Computed values

CsFeS2 in I-42d, no. 122 was studied in r²SCAN, where its ρ_calc equals 3.65 g/cm3, its decomposition energy ΔE_d (compound minus competing phases) equals 83 meV atom⁻¹ and its cohesive energy equals 3.83 eV atom⁻¹. Measurements on CsFeS2 (Immm) find a density of 3.64 g/cm³ (X-ray density, X-ray diffraction).

Within r²SCAN, LiTi4CuAs2 in I4/mcm, no. 140 is found to have a ρ_calc of 5.62 g/cm3, a decomposition energy ΔE_d (compound minus competing phases) of 113 meV atom⁻¹, a cohesive energy of 4.37 eV atom⁻¹ and an electronic density of states at the Fermi level N(E_F) of 0.63 per eV per atom.

KAu2Bi in P6_3/mmc, no. 194 was studied in r²SCAN, where its ρ_calc equals 8.69 g/cm3, its decomposition energy ΔE_d (compound minus competing phases) equals 122 meV atom⁻¹, its cohesive energy equals 2.69 eV atom⁻¹ and its electronic density of states at the Fermi level N(E_F) equals 0.33 per eV per atom.

Within r2SCAN+rVV10, W3S14 in Cm, no. 8 is found to have a ρ_calc of 4.22 g/cm3, a decomposition energy ΔE_d (compound minus competing phases) of 45 meV atom⁻¹ and a cohesive energy of 4.46 eV atom⁻¹.

Mn2Ni2N in P4/mmm, no. 123 was studied in r²SCAN, where its ρ_calc equals 7.23 g/cm3, its decomposition energy ΔE_d (compound minus competing phases) equals 95 meV atom⁻¹, its cohesive energy equals 4.40 eV atom⁻¹ and its electronic density of states at the Fermi level N(E_F) equals 0.40 per eV per atom.

Within r2SCAN+rVV10, Mg2SeBr2 in P-3m1, no. 164 is found to have a ρ_calc of 3.97 g/cm3, a decomposition energy ΔE_d (compound minus competing phases) of 2 meV atom⁻¹ and a cohesive energy of 3.47 eV atom⁻¹.

Within PBE, ScTi2Fe2Al3 in P4mm is found to have a ρ_calc of 4.62 g/cm3, a decomposition energy ΔE_d (compound minus competing phases) of 40 meV atom⁻¹, a cohesive energy of 4.76 eV atom⁻¹ and an electronic density of states at the Fermi level N(E_F) of 0.59 per eV per atom.

Within r²SCAN, CeNiAl4 in Cmcm is found to have a ρ_calc of 4.80 g/cm3, a decomposition energy ΔE_d (compound minus competing phases) of 1 meV atom⁻¹, a cohesive energy of 4.39 eV atom⁻¹ and an electronic density of states at the Fermi level N(E_F) of 0.53 per eV per atom.

Within r²SCAN, Tl5Fe3O7 in P1, no. 1 is found to have a ρ_calc of 7.22 g/cm3.

CuScTiS4 in Imma, no. 74 was studied in PBE, where its ρ_calc equals 3.53 g/cm3, its decomposition energy ΔE_d (compound minus competing phases) equals -14 meV atom⁻¹, its cohesive energy equals 4.92 eV atom⁻¹ and its electronic density of states at the Fermi level N(E_F) equals 0.06 per eV per atom.

Within r2SCAN+U, K4Ni3F12 in I4_1/amd, no. 141 is found to have a ρ_calc of 3.61 g/cm3 and a decomposition energy ΔE_d (compound minus competing phases) of 10 meV atom⁻¹.

HfSnF6 in C2/m was studied in r2SCAN+rVV10, where its ρ_calc equals 5.70 g/cm3, its decomposition energy ΔE_d (compound minus competing phases) equals 96 meV atom⁻¹ and its cohesive energy equals 5.33 eV atom⁻¹.